Simulation summary

formula & symmetry & system & functional & remark & result \\
\hline
B3Ru2 & P63/mmc & chromium substituting for ruthenium, on 1 of 16 sublattice sites & SG4 & - & electronic density of states near the Fermi level (within about 0.4 eV) 0.223 states/eV per atom \\
Ga12Sc3Zr & P4/mmm & cadmium substituting for scandium (site 2 of 2), on 1 of 6 sublattice sites & DFT-LDA & doubtful & electronic density of states near the Fermi level (within about 0.4 eV) 0.374 states/eV per atom \\
Hg2SSe4Sn4Te & Cmmm & - & DFT-LDA & - & electronic density of states near the Fermi level (within about 0.4 eV) 0.345 states/eV per atom \\
Cu3Si2 & R-3m & neutral silicon antisite on the copper site (next to 6 Cu and 6 Si), calculated in a cell of 35 atoms & DFT-LDA & - & electronic density of states near the Fermi level (within about 0.4 eV) 0.270 states/eV per atom \\
Ti4AgIn3 & Fmmm & Cd substituting for In (next to 4 Ag and 8 Ti), 1 in 12 & TM & - & electronic density of states near the Fermi level (within about 0.4 eV) 1.043 states/eV per atom \\
pyrite-type PdSe2 & - & lithium substituting for palladium, on 1 of 8 sublattice sites & GGA-PBEsol & - & electronic density of states near the Fermi level (within about 0.4 eV) 0.551 states/eV per atom \\
Mg3Si2 & P43212 & - & MS-PBEl & - & electronic density of states near the Fermi level (within about 0.4 eV) 0.281 states/eV per atom \\
B2CaRh2 & Fddd & - & optB88-vdW & - & electronic density of states near the Fermi level (within about 0.4 eV) 0.233 states/eV per atom \\
ordered Hf0.6Ti0.4N & I4/mmm & tin substituting for hafnium (site 2 of 2), on 1 of 15 sublattice sites & HSE & - & electronic density of states near the Fermi level (within about 0.4 eV) 0.299 states/eV per atom \\
AlCu3Te4 & P-43m & - & DFT-LDA & - & electronic density of states near the Fermi level (within about 0.4 eV) 0.509 states/eV per atom \\
FeIrSi2Y & I-4m2 & cobalt substituting for iron, on 1 of 5 sublattice sites & GGA-PBEsol & - & electronic density of states near the Fermi level (within about 0.4 eV) 0.507 states/eV per atom \\
Ag3Au4Bi & Pmma & - & HSE & doubtful & electronic density of states near the Fermi level (within about 0.4 eV) 0.235 states/eV per atom \\
Mo10PSi5 & C2 & neutral silicon vacancy (next to 10 Mo), calculated in a cell of 32 atoms & BEEF-vdW & - & electronic density of states near the Fermi level (within about 0.4 eV) 0.683 states/eV per atom \\
Au9CuIn2 & P4/mmm & silver substituting for gold (site 4 of 4), on 1 of 18 sublattice sites & r²SCAN & - & electronic density of states near the Fermi level (within about 0.4 eV) 0.302 states/eV per atom \\
VW2GeSi5 & I4mm & neutral Si-on-Ge antisite, 36-atom cell & r²SCAN+SOC & - & electronic density of states near the Fermi level (within about 0.4 eV) 0.246 states/eV per atom \\
D024 Pt3Ti & - & zinc substituting for platinum (site 2 of 2), on 1 of 24 sublattice sites & r²SCAN+SOC & - & electronic density of states near the Fermi level (within about 0.4 eV) 0.535 states/eV per atom \\
Zr5Sn3 & P63/mcm & Sb substituting for Sn, 1 in 12 & GGA-PBEsol & - & electronic density of states near the Fermi level (within about 0.4 eV) 0.664 states/eV per atom \\
HfNb2C2 & C2/m & Mo substituting for Nb, 1 in 14 & r²SCAN & - & electronic density of states near the Fermi level (within about 0.4 eV) 0.299 states/eV per atom \\
Cs2PbPdCl6 & Fm-3m & Pt substituting for Pd, 1 in 4 & MS2 & - & electronic density of states near the Fermi level (within about 0.4 eV) 0.369 states/eV per atom \\
Al3Ba2Ga4Mg & C222 & indium substituting for gallium (site 3 of 3), on 1 of 12 sublattice sites & r²SCAN+rVV10+SOC & - & electronic density of states near the Fermi level (within about 0.4 eV) 0.293 states/eV per atom \\
Sc3Si5 & P1 & - & r²SCAN+D3(BJ) & - & electronic density of states near the Fermi level (within about 0.4 eV) 0.292 states/eV per atom \\
Pt3S4Se4Ta & P3m1 & - & TM & - & electronic density of states near the Fermi level (within about 0.4 eV) 0.216 states/eV per atom \\
TaSe2 & P-6m2 & Cd substituting for Ta (site 3 of 3), 1 in 12 & BEEF-vdW & - & electronic density of states near the Fermi level (within about 0.4 eV) 0.618 states/eV per atom \\
MgYCu4 & F-43m & neutral Y-on-Mg antisite, 24-atom cell & rMS-RPBEl & - & electronic density of states near the Fermi level (within about 0.4 eV) 0.529 states/eV per atom \\
Mg2PdPt & Cmmm & nickel substituting for platinum, on 1 of 8 sublattice sites & r²SCAN & - & electronic density of states near the Fermi level (within about 0.4 eV) 0.244 states/eV per atom \\
Sc3Si2Sn3 & P-62m & - & GGA-PBEsol & - & electronic density of states near the Fermi level (within about 0.4 eV) 0.585 states/eV per atom \\
Mo4Se10Ta & P1 & antimony substituting for molybdenum (site 3 of 4), on 1 of 8 sublattice sites & GGA-PBEsol & - & electronic density of states near the Fermi level (within about 0.4 eV) 0.290 states/eV per atom \\
MoTa2Zn & P4/mmm & neutral zinc antisite on the tantalum site, calculated in a cell of 32 atoms & optB88-vdW & - & electronic density of states near the Fermi level (within about 0.4 eV) 0.605 states/eV per atom \\
Ag7Au2InSn2 & P3m1 & neutral indium vacancy, calculated in a cell of 48 atoms & HSEsol & - & electronic density of states near the Fermi level (within about 0.4 eV) 0.264 states/eV per atom \\
AgBr3ClRb2 & Amm2 & neutral chlorine vacancy, calculated in a cell of 28 atoms & MS-PBEl & - & electronic density of states near the Fermi level (within about 0.4 eV) 0.325 states/eV per atom \\
AlPt5 & Cmmm & cobalt substituting for platinum (site 1 of 3), on 1 of 30 sublattice sites & GGA-PBEsol & - & electronic density of states near the Fermi level (within about 0.4 eV) 0.725 states/eV per atom; DOS spin polarization near EF -6.17 %; total magnetic moment per cell 2.604 μ_B; maximum atom-resolved spin moment 1.752 μ_B \\
Cu2HgSSnTe3 & Cm & indium substituting for mercury, on 1 of 4 sublattice sites & WC & - & electronic density of states near the Fermi level (within about 0.4 eV) 0.208 states/eV per atom \\